Calculated properties

With r2SCAN meta-GGA, we obtain for Mn$_{2}$Ni$_{3}$Zn (space group P4/mmm) a ΔH$_{f}$ of -0.27 eV/atom.